First-principles data

According to LAK ΔSCF on r2SCAN geometries, a Ga atom (with a share of the trapped electrons; neighbours O at 1.96, 2.05, 2.05 and 2.16 Å; nearest metal Ga at 2.88 Å; 1.78 Å from the defect) at an O vacancy (charge 0; the missing O was bonded to 1 In and 2 Ga; nearest metals Ga at 1.8 Å, In at 1.8 Å, Ga at 2.6 Å, Ga at 3.3 Å and Ga at 3.3 Å) in amorphous multicomponent oxide with In, Ga and Zn cations in a mole ratio of 1:4:1 (remark: not checked against measurements; a learned potential made the glass) has a core-level Ga 2p binding-energy shift (relative to its element's mean in the defect-free film) of -0.36 eV.

According to r2SCAN+rVV10, the band of the antisymmetric Si-N stretch of NH bonded to two Si (one mode per cell) at the reacting site before the step Mo(CO)6 → Mo(CO)5* + CO on β-Si3N4(0001) with 6.0 NH2/nm² and 6.0 NH/nm² (1.5 nm² cell) has a mean length of the stretching bonds of 1.709 Å and a Cartesian force constant between the bond's two atoms (along the bond) of 20.4 eV/Å².